At the r²SCAN level, Li2CdHfF8 (I-4) shows a formation energy of -3.42 eV/atom. At the r²SCAN level, La₂NBr₂F (Ibam, #72) shows an electron mass (along a) of 0.58 m_e, an electron mass (along c) of 0.59 m_e and an electron mass (along b) of 1.2 m_e. At the r²SCAN+rVV10 level, Cs3DyEr2Te6 (C2/m) shows an electron density of states mass of 1.2 m_e, an effective density of conduction states at 300 K of 3.1e+19 per cm³, a distance to the next conduction band of 0.29 eV, a hole mass of 0.52 m_e, a hole density of states mass of 1.1 m_e and an effective density of valence states at 300 K of 2.8e+19 per cm³. At the r²SCAN level, Y₃NiGe₃ (C2/m, #12) shows a volume of 20.6 Å³/atom. According to r²SCAN, Ti₂Nb (I4/mmm, #139) has a net magnetic moment of 0.00 μB/atom. At the r²SCAN level, Pd3Cu4Ag (I4/mmm) shows a shear modulus of 49.8 GPa, a Young's modulus of 135 GPa, a Poisson ratio of 0.36, a density of 10.5 g/cm³, a hydrostatic bulk modulus of 161 GPa and a universal anisotropy index of 5.0. At the r²SCAN+U level, Ba₃Cr₂NbO₉ (P3̄m1, #164) shows a log moment slope with log volume of 0.54 and a hydrostatic bulk modulus of 171 GPa. At the r²SCAN+rVV10 level, TiTa₄S₁₀ (R3m, #160) shows a mean Bader charge (Ti) of 1.78 e, a mean Bader charge (Ta) of 1.87 e and a mean Bader charge (S) of -0.92 e.